Calculated properties

1. a-InGaZnO4 (low density, 5.53 g/cc), H atom (neighbours Ga at 1.66 Å (which has 3 O), Zn at 1.75 Å (3 O); nearest O at 2.65 and 2.68 Å) at an O vacancy holding one H (charge 0; as H on metal; the missing O was bonded to 1 In, 1 Ga and 2 Zn; nearest metals Ga at 1.9 Å, Zn at 2.0 Å, In at 2.2 Å, Zn at 2.7 Å and Ga at 3.5 Å): HSE06 on r2SCAN geometries (remark: not checked against measurements; a learned potential made the glass; it may ionize in a larger cell; this form is never the stable one in HSE06) A_iso(¹H) 26.8 MHz, smallest-magnitude principal value of the ¹H hyperfine tensor 21.4 MHz, ¹H hyperfine coupling tensor principal component (intermediate in magnitude) 22.3 MHz, principal hyperfine parameter Aii of ¹H (largest in magnitude) 36.6 MHz
2. dissociative ionization of gaseous GaH(AsH3) by electron impact to give GaH + AsH3⁺ + 2 e⁻: PBE0-D3(BJ)//ωB97X-D3(BJ) (remark: not checked against measurements) thermochemical onset at 0 K 9.95 eV
3. hydroxylated α-cristobalite SiO2(101) (single silanols, 4.9 OH/nm²), C atom (in a molecule with no bond to the surface; bonded to 3 H and C; one of 6 alike) of intact adsorbed SiH2(NHtBu)2, surface coverage 0.61 nm⁻²: r2SCAN+rVV10 length of the C–H bond 1.09 Å, C-C bond distance 1.53 Å, height above the topmost non-hydrogen atom of the adsorbate-free surface 2.4 Å
4. Ga2O3 in the amorphous state, O atom (of a hydroxyl; neighbours Ga at 1.88 Å (which has 4 O), Ga at 1.99 Å (5 O); H at 0.983 Å; 0.98 Å from the defect) at interstitial H (charge +1; as a hydroxyl; nearest metals Ga at 2.4 Å, Ga at 2.5 Å, Ga at 2.7 Å, Ga at 3.1 Å and Ga at 3.3 Å), spectrum broadened by 1 eV, photon energies calibrated using the experimental ZnO peak: r2SCAN with a full core hole (remark: such values missed their lab check; a learned potential made the glass; includes a lasting rearrangement of the glass) O K-edge onset energy (σ = 0.25 Mb) 534.18 eV, spectral centroid Ec of the oxygen K-edge absorption in the range 528 to 548 eV 539.70 eV, oxygen K-edge absorption peak energy (1st of 3 peaks) 536.6 eV, O K-edge absorption peak energy (2nd of 3 peaks) 538.9 eV, energy of the 3rd of 3 peaks in the O K-edge XAS spectrum 542.3 eV
5. (110) surface of silicon with every outermost atom terminated by a single hydrogen atom, etch step (*Si)(*SiH)SiF2 → the surface without it + SiF2(g) (SiF2 leaving; once the site has reacted with 1 HF), 1.25 nm² supercell: HSE06-D3(BJ)//r2SCAN+rVV10 with a ωB97M-V cluster correction (remark: r2SCAN+rVV10 missed its lab check on desorption) ΔE for the reaction giving separated products 1.73 eV, energy required to desorb the volatile reaction product 0.34 eV
6. As_In near the interface of Al2O3 on InAs(001) with In termination, 6.8 Å into the InAs from interface 1, the upper cation-terminated (001) face of InAs against Al2O3, at a site bonded to 4 As: hybrid DFT (HSE06) (remark: one site in one model; this method missed its lab check) Fermi contact coupling of 75As at the atom carrying the most spin, charge state +1 229.1 MHz
7. alpha-Al2O3 in R-3c, C replacing Al next to an Al-site vacancy, charge state +3, total spin 5/2, approximate point group C1: DD-PBE0 on HSE06 geometries net unpaired spin on all aluminum atoms combined -0.10 electrons, net unpaired spin on all carbon atoms combined 0.00 electrons, net unpaired spin on all oxygen atoms combined 5.09 electrons
8. HI* on Ni(111): r2SCAN+rVV10//rev-vdW-DF2 (remark: the same calculation in rev-vdW-DF2 missed its lab check; some starts fell apart, so it may be short-lived) adsorbate binding energy (negative = attractive) -0.66 eV
9. monoclinic HfO2(-111) hydroxylated to 2.3 OH/nm² at terminal sites and 2.3 OH/nm² at bridging sites, reaction SiMe3(NMe2) → SiMe3* + NMe2* (with further changes of bonds; SiMe3(NMe2) = (dimethylamino)trimethylsilane), 1.31 nm² supercell, gas pressure 10 Pa: transition-state theory on HSE06-D3(BJ)//r2SCAN+rVV10 (remark: r2SCAN+rVV10 missed its lab check on sticking probabilities; a lower path may exist; other bonds change too; with estimated vibrations) log10 of net reaction events per site per second at 150 °C, disregarding competing reactions -3.7, log10 of net reaction events per site per second at 250 °C, disregarding competing reactions -3.5, log10 of net reaction events per site per second at 350 °C, disregarding competing reactions -3.5, log10 of net reaction events per site per second at 450 °C, disregarding competing reactions -3.4
10. β-Si3N4(0001) with 6.0 NH2/nm² and 6.0 NH/nm², band of the umbrella of CH3 bonded to Si (3 modes per cell) at the reacting site after the step N-H* + SiMe3Cl → N-SiMe3* + HCl, 1.5 nm² supercell: DFT (PBEsol) (remark: not checked against measurements; the product may have lower forms; rough, from few k-points) integrated IR absorption intensity per cell, summed over both in-plane polarisations 100 km/mol
11. O(2×2)/Ru(0001) surface with hcp-site O at 1/4 ML coverage, C atom (bonded to 3 H and Si; one of 3 alike) of intact adsorbed SiHMe3, surface coverage 0.99 nm⁻²: RPBE ΔSCF on r2SCAN+rVV10 geometries (remark: not checked against measurements; at best metastable, as a reacted form is lower) core-level C 1s binding-energy shift (relative to C bonded to 3 H and Si in gaseous SiHMe3, after adding the adsorbate-free surface's work function) -0.67 eV
12. WC in P-6m2, freestanding 0.6-nm-diameter nanowire oriented along the [2-1-10] direction, 8-atom W4C4 repeat unit: DFT (r2SCAN) fractional coordination loss 1 − ⟨Z⟩/Z_bulk of the ideal cut (neighbors within 2.64 Å) 33 %, fraction of atoms with CN < CN_bulk in the ideal bulk-truncated structure 88 %
13. free-standing 1T-SnS2 monolayer with an Co interstitial inside the layer: hybrid DFT (HSE06) (remark: the same atoms are lower as another defect; such sites, shapes and spins missed their lab check) net spin magnetic moment (q = +2) 3 μ_B, d_min(Co–S) in charge state +2 2.25 Å, Co Bader charge, charge state +2 0.97 e, net spin magnetic moment (q = 0) 1 μ_B, d_min(Co–S) in charge state 0 2.23 Å, Co Bader charge, charge state 0 0.47 e
14. isolated neutral Cr–Kr diatomic system, lowest electronic state found, positive when Kr carries the partial positive charge: scalar-relativistic r2SCAN dipole moment μ at an interatomic distance of 2 Å 3.65 D, dipole moment μ at an interatomic distance of 2.2 Å 3.28 D, dipole moment μ at an interatomic distance of 2.4 Å 2.80 D, dipole moment μ at an interatomic distance of 2.6 Å 2.29 D, dipole moment μ at an interatomic distance of 2.8 Å 1.79 D, dipole moment μ at an interatomic distance of 3 Å 1.36 D
15. SiI adsorbed on Mo(110): rev-vdW-DF2 (remark: this method missed its lab check) ΔEf (vs. SiH4(g), HI(g), H2(g)) -2.52 eV
16. bare ZrN(100) surface, etch step HF(g) → F (on 1 Zr) + H (on 1 N) (HF splitting its H-F bond, starting over Zr and N), surface unit cell of 1.36 nm²: r2SCAN+rVV10 (remark: not checked against measurements; no saddle was found) barrier height measured from the initial state of the reaction path 0.00 eV
17. Rh thermal ALD process [RhCl(CO)2]2/H2O on Rh(211), doses: 10 Pa for 2 s then 100 Pa for 10 s, with 5 s purges: a mean-field microkinetic model on optB88-vdW//rev-vdW-DF2 (worse than guessing on published processes) (remark: this model missed its lab check; every site acts as a step edge in the model; the model has no sink for the precursor's carbon, so any that stays limits growth; unlimited, CVD-like growth from an endless supply of gas) net number of Rh atoms deposited per unit area per cycle at 300 °C 170 atoms/nm², net number of Rh atoms deposited per unit area per cycle at 400 °C 5800 atoms/nm²
18. the gas-phase dissociative ionization e⁻ + SiHI2 → SiI2 + H⁺ + 2 e⁻: CCSD(T)//ωB97X-D3(BJ) (remark: not checked against measurements) thermochemical onset at 0 K 15.70 eV
19. gaseous MgCl(OEt), name: chloro(ethoxo)magnesium: CCSD(T)//ωB97X-D3(BJ) (remark: not checked against measurements) vertical ionisation energy (VIE) 9.97 eV, adiabatic ionisation energy 9.47 eV, electron affinity at the fixed neutral geometry 0.19 eV, electron affinity E(optimized neutral) − E(optimized anion) 0.70 eV, anion VDE 1.63 eV
20. tetragonal (P42/nmc) ZrO2 with La on 3.12% of the cation sites, Al on 3.12% of the cation sites and compensating vacancies on 1.56% of the O sites, stress-free, one quasi-random Zr30LaAlO63 cell: DFT (r2SCAN) (remark: the same calculation in r2SCAN+rVV10 missed its lab check) relative energy (polar Pca2_1 phase = 0) -11.5 meV per formula unit
21. gaseous Ru(acac)2(CO), name: bis(acetylacetonato)(carbonyl)ruthenium: binary-encounter-Bethe (BEB) theory on Hartree-Fock orbitals with an ωB97M-V threshold (remark: not checked against measurements; Hartree-Fock's electronic state may differ from DFT's) electron-impact ionisation rate coefficient for Maxwellian electrons at kT = 2 eV 1e-15 m³/s, electron-impact ionisation rate coefficient for Maxwellian electrons at kT = 3 eV 6.7e-15 m³/s, electron-impact ionisation rate coefficient for Maxwellian electrons at kT = 5 eV 4.1e-14 m³/s, electron-impact ionisation rate coefficient for Maxwellian electrons at kT = 10 eV 2.2e-13 m³/s
22. NiSi2, open step along [11-2] on the (111) surface, fluorite structure, unreconstructed, terrace ending in a whole Si-Ni-Si layer, one layer high, from the vicinal (021) surface with terraces 3.8 Å wide, second lowest-energy edge termination in PBEsol at midway chemical potentials, whose least coordinated atom is Ni with 4 neighbours, with 1 fewer Si atom per period than the crystal and its terraces would have: DFT (PBEsol) (remark: the same calculation in r2SCAN+rVV10 missed its lab check) step formation energy per period at chemical potentials midway between the elemental limits 1247 meV, formation energy per unit length of step edge (chemical potentials centered between the pure-element bounds) 188.8 meV/Å, step formation energy per period in the Ni-rich limit (μ_Ni of pure Ni) 908 meV, step formation energy per period in the Si-rich limit (μ_Si of pure Si) 1585 meV
23. Ge in Fd-3m, Co on an interstitial site at the 90° Lomer dislocation, Burgers vector 1/2⟨110⟩, line along ⟨110⟩, glide plane (001), core structure: 5/7 ring, one defect per 16.1 Å of line: dielectric-dependent r2SCAN hybrid on r2SCAN geometries (remark: the same calculation in r2SCAN missed its lab check in Si; an electronic state is unsure; the crystal between the cell's cores is strongly sheared) dislocation binding energy of the defect with charge +1, positive if attractive 0.13 eV
24. interstitial H in amorphous In-Zn-O with an In/Zn atomic ratio of 1/3, 153-atom model no. 3, EF = E_CBM, chemical potential from ½H2: hybrid DFT (HSE06) (remark: a learned potential made the glass; the activation energy is too high, to judge by measurements) E_f + Em (lowest formation energy, long-range migration barrier), q = +1 -0.14 eV